{"formula": "MnPdNi4", "sg": "F-43m", "case": "spins parallel", "xc": "DFT-LDA", "density of states within about 0.4 eV of the Fermi energy [states/eV per atom]": 1.467, "maximum local spin moment [μ_B]": 3.439}
{"formula": "Ag₃AlS₄", "sg": "No. 25", "xc": "r2SCAN meta-GGA", "density of states within about 0.4 eV of the Fermi energy [states/eV per atom]": 0.635, "configurational energy (I4̄2m ordering taken as zero) [meV per atom]": 16.66}